BiSb₅Se₃Te₆, nanosheet, uniaxial strain of +0.75% parallel to the shortest primitive vector / PBEsol / cell parameter a: 4.206 Å / cell parameter along the b axis: 21.69 Å / mean nearest-neighbour distance: 2.971 Å / geometric thickness (center to center of the outermost atoms): 7.085 Å / minimum first-shell distance around Se: 2.988 Å / maximum distance from Se to its first-shell neighbors: 3.044 Å
ScGa₂AlO₆ [No. 8], +0.75% biaxial strain parallel to (100) / PBE / cell parameter a: 11.31 Å / cell parameter along the b axis: 3.084 Å / c-axis length: 6.502 Å / volumetric mass density: 4.698 g/cm³ / mean nearest-neighbour distance: 1.904 Å / minimum first-shell distance around Ga: 1.839 Å
ordered Cd₀.₇₅Zn₀.₂₅S [No. 215], pressure: 6 GPa / LDA / cell parameter a: 5.523 Å / volumetric mass density: 5.234 g/cm³ / mean nearest-neighbour distance: 2.326 Å / minimum first-shell distance around S: 2.258 Å / maximum distance from S to its first-shell neighbors: 2.439 Å / volume change: -6.782 %
Pb₃Ge₁₃ [No. 156], pressure: 2 GPa / PBE / cell parameter a: 4.172 Å / c-axis length: 27.85 Å / volumetric mass density: 6.195 g/cm³ / mean nearest-neighbour distance: 2.521 Å / minimum first-shell distance around Ge: 2.449 Å / maximum distance from Ge to its first-shell neighbors: 2.761 Å
VPdGa [Amm2] / PBE / cell parameter a: 8.048 Å / cell parameter along the b axis: 4.363 Å / c-axis length: 7.629 Å
Ga₂Al₂NP₃ [No. 1] / PBE / cell parameter a: 5.251 Å / cell parameter along the b axis: 5.260 Å / c-axis length: 6.380 Å / volumetric mass density: 3.476 g/cm³ / mean nearest-neighbour distance: 2.129 Å
Sn3SiO8 [Cmmm], at 10 GPa / PBE / cell parameter a: 6.476 Å / cell parameter along the b axis: 6.487 Å / c-axis length: 6.160 Å / volumetric mass density: 6.574 g/cm³ / mean nearest-neighbour distance: 1.900 Å / minimum first-shell distance around Sn: 1.993 Å
CaCoB₃O₇ [No. 67] / PBE+U / cell parameter a: 7.944 Å / cell parameter along the b axis: 11.88 Å / c-axis length: 4.401 Å